At the r²SCAN level, orthorhombic In₂Si₅N₈ in Pmn2₁ shows a density of 4.36 g/cm³, an energy above competing phases of 159 meV/atom and a cohesive energy of 5.29 eV/atom. According to r2SCAN+rVV10, orthorhombic ZnMo in Amm2 has a density of 9.02 g/cm³, an energy above competing phases of 111 meV/atom, a cohesive energy of 3.79 eV/atom and a states at Fermi level of 0.38 per eV per atom. According to r²SCAN, orthorhombic Cu₆Y₂Ba₄O₁₃ in Pmmm has a density of 6.28 g/cm³, a cohesive energy of 5.16 eV/atom and a states at Fermi level of 0.26 per eV per atom. According to r²SCAN, tetragonal AgSr₂SF₃ in P4/nmm has a density of 4.99 g/cm³, an energy above competing phases of 1 meV/atom and a cohesive energy of 4.83 eV/atom. According to r²SCAN, ThFe3Hg2 in P6/mmm has a density of 11.72 g/cm³, an energy above competing phases of 387 meV/atom, a cohesive energy of 3.27 eV/atom and a states at Fermi level of 0.61 per eV per atom. At the r2SCAN0 level, cubic TmBa₂₆O₂₆N in Fm3̄m shows a density of 6.19 g/cm³. Experiment gives KScO2 (R-3m) a density of 3.46 g/cm³ (α-NaFeO2 type, powder). According to r²SCAN, KScO2 in R-3m has a density of 3.53 g/cm³ and a cohesive energy of 5.66 eV/atom. According to r²SCAN, tetragonal Zr₂HfGeO₈ in I4̄2m has a density of 7.11 g/cm³, an energy above competing phases of 5 meV/atom and a cohesive energy of 6.98 eV/atom. At the r²SCAN level, rhombohedral Cu₆Pd in R3̄m shows a density of 9.62 g/cm³, an energy above competing phases of 44 meV/atom, a cohesive energy of 3.93 eV/atom and a states at Fermi level of 0.29 per eV per atom. At the r²SCAN level, BaZn(PO4)F in P1 shows a density of 4.71 g/cm³, an energy above competing phases of 29 meV/atom and a cohesive energy of 5.19 eV/atom. According to r2SCAN+rVV10, rhombohedral Bi₈Cu₃Ni₈Li₅ in R3̄m has a density of 9.35 g/cm³, a cohesive energy of 3.41 eV/atom and a states at Fermi level of 0.45 per eV per atom. At the r²SCAN level, triclinic FeMg₁₁GdSi₁₁O₃₆ in P1 shows a density of 3.50 g/cm³, an energy above competing phases of 177 meV/atom and a cohesive energy of 5.89 eV/atom.